| Crystal | Symmetry | System | Method | Remark | Result |
|---|---|---|---|---|---|
| clean (10-10) surface of GaN | - | reaction Ga(CH3)3(g) → Ga(CH3)2* + CH3* (dissociative adsorption; Ga(CH3)2 goes to the N atom and CH3 to the In atom) at two bonded surface atoms (bare In and bare N), 1.32 nm² surface cell | rev-vdW-DF2//r²SCAN+rVV10 | not checked against measurements | reactant adsorption energy (negative if bound) -1.56 eV; reaction energy from separated reactants to product -2.53 eV |
| interstitial O near the interface of amorphous Al2O3 on amorphous In3GaZn2O8 | - | 5.0 Å into the amorphous Al2O3 from interface 2, bonded to 2 Al + 1 O at charge 0, bonded to 3 Al at charge -2 | r2SCAN meta-GGA | one site in one model; shallow levels aren't counted; its depth differs with its charge | lowest-formation-energy charge state with the Fermi level at the valence band edge of amorphous In3GaZn2O8 0.00 e; most stable charge state when EF lies at the CBM of a-In3GaZn2O8 -2 e |
| c-Si | - | complex of a substitutional Se dopant and a substitutional Zn dopant (Se_Si–Zn_Si), charge +1, spin 1/2, about Cs symmetry, nucleus: Si with 4 Si at 2.35 to 2.37 Å, 2.35 Å from the atom with the most spin, mean of 2 alike | DD-PBE0 on HSE06 geometries | probably depends on the cell's size; the isotropic part lacks core polarization | ²⁹Si isotropic hyperfine coupling constant -4.37 MHz; anisotropic part b of the silicon-29 hyperfine interaction (where A∥ = a + 2b) -4.54 MHz |
| amorphous SiO2 with 4.1 OH per nm² | - | band of the antisymmetric Si-C stretch of CH3 bonded to Si (mixed with the rock of CH3 bonded to Si; skeletal bend at Si bonded to two C, N and O; one mode per cell) at the reacting site after the step O-H* + SiMe3(NEt2) → O-SiMe2(NEt2)* + CH4, 1.5 nm² cell | r²SCAN+rVV10 | one small patch, and a learned potential made the glass; the product may have lower forms | mean length of the bonds involved in the stretch 1.855 angstrom; k∥ (Cartesian, interatomic, along the bond) 15.6 eV/Å²; assigned motion's contribution to the vibrational band 52 % |
| Ni3Si | Pm-3m | K migration by the vacancy mechanism, on Ni's site, paired with a vacancy of Ni | PBEsol on r²SCAN geometries | not checked against measurements; the host rearranges differently round the pair and the lone vacancy; in the lowest pair an atom of Si has filled the Ni vacancy and left its own site empty | binding energy of the solute–vacancy pair (positive values mean binding) 1.75 eV |
| bare TiN(100) | - | F atom (bonded to C, and to Ti of the surface) of intact adsorbed CF3, coverage 0.86 per nm² | r²SCAN on r²SCAN+rVV10 geometries | - | ground-state QTAIM charge of F -0.67 e; net Bader charge of the core-ionized fluorine atom, core-hole charge included 0.01 e; Bader electrons gained by the adsorbate upon core-hole creation (overestimates the charge transfer) 0.37 |
| luzonite Ga3AlAs4 | - | substitutional P impurity at the Ga site (P_Ga), atomically ordered alloy | DD-RSH-CAM | - | (+2/+1) level relative to the valence band maximum 0.77 eV; (+2/+1) level's depth below the conduction band minimum 1.12 eV; (+1/0) level relative to the valence band maximum 1.10 eV; (+1/0) level's depth below the conduction band minimum 0.79 eV; (0/−1) level relative to the valence band maximum 1.64 eV; (0/−1) level's depth below the conduction band minimum 0.26 eV |
| glassy In2O3 | - | O atom (of a hydroxyl; neighbours In at 2.14 Å (which has 5 O), In at 2.27 Å (6 O), In at 2.42 Å (6 O); H at 1.015 Å; 1.02 Å from the defect) at interstitial H (charge +1; as a hydroxyl; nearest metals In at 2.5 Å, In at 2.6 Å, In at 2.7 Å, In at 2.8 Å and In at 2.9 Å), 1 eV broadening, energies calibrated against the measured ZnO peak | r²SCAN with a full core hole | such values missed their lab check; a learned potential made the glass | oxygen K-edge photoabsorption onset (defined by σ reaching 0.25 Mb) 533.17 eV; O K-edge XAS intensity-weighted average energy (IWAE, 528–548 eV) 539.08 eV; O K-edge XAS peak position (1st of 2 peaks) 534.9 eV; energy of the 2nd of 2 maxima in the oxygen K-edge X-ray absorption spectrum 538.6 eV |
| SiO2 on Si0.75Ge0.25(110) strained to the silicon lattice | - | Si dangling bond (backed by three Si, a centre of the Pb family) near the interface, 0.7 Å into the Si0.75Ge0.25 from interface 2, total charge 0, reaction: Si-H + H2O → Si-OH + H2 | HISS | one path at one site in one model; the bonds that change differ from those named; the products have a lower arrangement; not checked against measurements | ETS − EFS 1.14 eV |
| Ca4Ti3O10 in the Ruddlesden-Popper structure | - | (001) film at +2% biaxial strain, space group Pc, the ideal Ruddlesden-Popper cell's axes a ≤ b, single domain at 0 K and fixed strain | r²SCAN+rVV10 with PBEsol's Born charges and ε∞ | this method missed its lab check; the Ruddlesden-Popper cell can't hold tilts that may lower it; the cell is polar, so this may be a frozen ferroelectric's response | isotropic average of the static dielectric tensor 63.7; out-of-plane ε(0) 29.3; static κ along the a axis 80.8; static εr along b 80.8; c-axis static κ 29.3 |
| gas-phase dissociative ionization e⁻ + BMe2(NC4H8) → BMe2⁺ + NC4H8 + 2 e⁻ | - | ligand: pyrrolidino | ωB97M-V//ωB97X-D3(BJ) | not checked against measurements | thermochemical threshold at 0 K 11.23 eV |
| amorphous In-Ga-Zn oxide (In:Ga:Zn = 5:1:6) | - | O atom (bonded to 1 In, 1 Ga and 2 Zn; 2.51 Å from the defect) at an O vacancy (charge +2; the missing O was bonded to 1 In, 1 Ga and 2 Zn; nearest metals Zn at 1.9 Å, Zn at 2.2 Å, Ga at 2.4 Å, In at 2.6 Å and Zn at 3.1 Å) | LAK on r²SCAN geometries | such values missed their lab check; a learned potential made the glass; the sign means little, as η is near 1 | C_Q(¹⁷O) -3.42 MHz |
| the reactant complex of the gas-phase silylation CoCl2 + SiHCl3 → Co(SiCl3)Cl + HCl | - | quartet | ωB97X-D3(BJ) | - | Co-Cl internuclear distance for the bond broken in going from reactants to products 2.17 angstrom; Co–Cl Mayer BO (bond cleaved in the reaction) 0.91; H-Si internuclear distance for the bond broken in going from reactants to products 1.46 angstrom; H–Si Mayer BO (bond cleaved in the reaction) 0.95; r(Co–Si) for the bond made in the reaction 3.10 angstrom; bond order (Mayer) of the Co–Si bond formed on going from reactants to products 0.05 |
| amorphous Ga2O3 | - | Ga atom (with a share of the trapped electrons; neighbours O at 1.86, 1.94, 1.98 and 2.26 Å; nearest metal Ga at 2.53 Å; 1.81 Å from the defect) at an O vacancy with one H 3.0 Å away (charge -1; as H on metal; the missing O was bonded to 3 Ga; the metals nearest to the vacant site are Ga at 1.5 Å, Ga at 1.8 Å, Ga at 2.3 Å, Ga at 3.2 Å and Ga at 3.5 Å) | HSE06 on r²SCAN geometries | such values missed their lab check; a learned potential made the glass; metals trap two of the electrons; the sign means little, as η is near 1 | NQCC C_Q for Ga-71 -12.9 MHz; electric-field-gradient (EFG) asymmetry η 0.98 |
| gas-phase dissociative ionization e⁻ + Mg(NHMe)(NEtMe) → Mg(NEtMe)⁺ (rearranged) + NHMe + 2 e⁻ | - | - | PBE0-D3(BJ)//ωB97X-D3(BJ) | not checked against measurements | thermochemical threshold at 0 K 9.66 eV |
| zinc-blende GaAs | - | Ta interstitial (Ta_i), charge +2, spin 3/2, about Td symmetry, nucleus: As with 4 Ga at 2.37 to 2.47 Å, 5.05 Å from the atom with the most spin, mean of 4 alike | r²SCAN on HSE06 geometries | - | ⁷⁵As nuclear quadrupole coupling constant 58.0 MHz; spin density integrated over the atom's Voronoi cell 0.003 electrons |